DFT results

Task: estimate the DFT-HSE06 result for a substitutional rubidium impurity at the cesium site in trigonal cesium nitrite (CsNO₂) (P3₁21, no. 152) (sublattice concentration 1/9).
Answer: calculated widest band gap in the vicinity of the Fermi level 4.286 eV and calculated E_gap (HOMO-LUMO) 4.286 eV

Task: estimate the HISS result for RuAgF6 (P-31c).
Answer: calculated widest band gap in the vicinity of the Fermi level 2.486 eV, calculated E_gap (HOMO-LUMO) 2.486 eV and maximum spin magnetic moment on a single atom 1.997 μB

Q: What does DFT-r2SCAN give for a substitutional phosphorus impurity at the oxygen site (site 3 of 3) in orthorhombic Ba₄AgAuO₆ (Cmcm, no. 63) (sublattice concentration 1/12) (remark: doubtful)?
A: The calculated widest band gap in the vicinity of the Fermi level is 1.091 eV.

Task: estimate the r²SCAN+D3(BJ) result for a substitutional tin impurity at the selenium site in 2H beta-gallium(II) selenide (sublattice concentration 1/16) (remark: doubtful).
Answer: calculated widest band gap in the vicinity of the Fermi level 0.456 eV
In experiments on undoped GaSe (hexagonal, P63/mmc), the band gap is 2.09 eV.

Q: What does r²SCAN+SOC give for a substitutional aluminum impurity at the bismuth site (site 1 of 2) in rhombohedral barium bismuthate (sublattice concentration 1/8)?
A: The calculated widest band gap in the vicinity of the Fermi level is 0.664 eV and the calculated E_gap (HOMO-LUMO) is 0.000 eV.

Task: estimate the LC-ωPBE result for theta-aluminum oxide (C2/m, no. 12).
Answer: calculated widest band gap in the vicinity of the Fermi level 12.26 eV and calculated E_gap (HOMO-LUMO) 12.26 eV
In the lab, it shows a band gap of 7.4 eV (θ).

Q: What does DFT-r2SCAN give for a substitutional vanadium impurity at the tin site in monoclinic BaLa₂SnO₆ (P2₁/c, no. 14) (sublattice concentration 1/4) (remark: doubtful)?
A: The calculated widest band gap in the vicinity of the Fermi level is 1.454 eV.

Task: estimate the HSEsol result for a substitutional bromine impurity at the chlorine site (site 2 of 2) in monoclinic Ti₂HgCl₄ (C2/m, no. 12) (25% Br doping).
Answer: calculated widest band gap in the vicinity of the Fermi level 0.721 eV and calculated E_gap (HOMO-LUMO) 0.721 eV